According to HSE06 on r2SCAN geometries, an O atom (bonded to 2 In and 2 Zn; to 1 In, 1 Ga and 1 Zn without the defect; 3.52 Å from the defect) at interstitial H (charge -1; as a hydroxyl; nearest metals In at 2.5 Å, In at 2.5 Å, In at 2.8 Å, Zn at 2.8 Å and In at 3.0 Å) in melt-quenched amorphous InGaZnO4 (quench rate 270 K/ps) (remark: such values missed their lab check; a learned potential made the glass; metals trap two of the electrons, and in HSE06 such forms are almost never as stable as charge +1; the sign means little, as η is near 1) has a C_Q (e²qQ/h) of ¹⁷O of -1.73 MHz. According to r2SCAN, an O atom (bonded to 3 In; to 3 In and 1 Ga without the defect; 3.85 Å from the defect) at interstitial H (charge -1; as H on metal; nearest metals In at 1.9 Å, In at 2.0 Å, In at 3.2 Å, In at 3.4 Å and In at 3.5 Å) in a-InGaO (In:Ga = 3:1) (remark: such values missed their lab check; a learned potential made the glass; usually not the lowest form at this charge; the sign means little, as η is near 1) has a C_Q (e²qQ/h) of ¹⁷O of 3.62 MHz and an electric-field-gradient (EFG) asymmetry η of 0.97. At the HSE06 on r2SCAN geometries level, an O atom (bonded to 1 In and 3 Zn; 3.73 Å from the defect) at interstitial H (charge +1; as a hydroxyl; nearest metals Ga at 2.3 Å, Zn at 2.5 Å, In at 2.5 Å, Ga at 2.6 Å and Zn at 2.9 Å) in amorphous multicomponent oxide with In, Ga and Zn cations in a mole ratio of 2:1:2 (remark: such values missed their lab check; a learned potential made the glass) shows a C_Q (e²qQ/h) of ¹⁷O of 1.63 MHz. At the HSE06 on r2SCAN geometries level, an O atom (bonded to 1 In, 1 Ga and 1 Zn; 2.78 Å from the defect) at an O vacancy holding two H (charge 0; as two H on metals; the missing O was bonded to 2 In, 1 Ga and 1 Zn; nearest metals In at 1.8 Å, Ga at 2.1 Å, Zn at 2.4 Å, In at 2.4 Å and In at 3.4 Å) in amorphous multicomponent oxide with In, Ga and Zn cations in a mole ratio of 2:3:1 (remark: such values missed their lab check; a learned potential made the glass) shows a C_Q (e²qQ/h) of ¹⁷O of 5.83 MHz.